Compound  System  Theory  Remark  Result
melt-quenched amorphous InGaZnO4 (quench rate 3 K/ps)  O atom (bonded to 1 In, 1 Ga and 1 Zn; 3.62 Å from the defect) at interstitial H (charge -1; as a hydroxyl; nearest metals Zn at 2.5 Å, Ga at 2.7 Å, Ga at 2.8 Å, Zn at 2.8 Å and In at 2.9 Å)  DFT-r2SCAN  not checked against measurements; a learned potential made the glass; metals trap two of the electrons, and in HSE06 such forms are almost never as stable as charge +1; without the cell's charged background, about 0.2 eV higher per unit of positive charge; with the core hole its sign may differ  initial-state O 1s core-level shift (CLS) from the mean O binding energy in the defect-free film -0.34 eV; initial-state O 1s core-level binding energy shift relative to the same atom in the defect-free structure -0.19 eV
AlN:Mg,Ta (8.33 and 4.17 cat%, respectively), layered hexagonal structure with the layers fixed flat  stress-free, one quasi-random Al42Mg4Ta2N48 cell  r2SCAN+rVV10  -  effective coordination number (ECN) of Al 4.6; average first-shell bond length of Al 1.950 Å; effective coordination number (ECN) of Mg 4.9; average first-shell bond length of Mg 2.076 Å; effective coordination number (ECN) of Ta 4.7; average first-shell bond length of Ta 1.990 Å
(100) surface of β-ZrF4  ligand transfer F* + SiCl(CH3)3 → Cl* + SiF(CH3)3, which hands Cl to a top Zr atom (originally bonded to 6 F), 1.54 nm² cell  ωB97M-V//r2SCAN+rVV10  not checked against measurements  E_ads before reaction (negative = bound) -1.08 eV; reaction energy ΔE = E(separated products) − E(separated reactants) -0.11 eV; final-state energy before desorption, relative to the separated reactants -1.03 eV; desorption energy (E_des) of the gas-phase product 0.93 eV
a-SiO2 with a surface OH coverage of 4.1 per nm²  reaction C4H10O3P* + H* → BuPO3H2 at a full inhibitor layer of butylphosphonic acid (bound by BuPO3H2 + OH* → PC4H10O3* + H2O; 3.4 per nm²), 1.45 nm² cell  r2SCAN+rVV10  one patch of a glass that a learned potential made; other bonds change too; the slab has a lower form  interatomic distance across the newly formed O–Si bond in the relaxed product 1.67 Å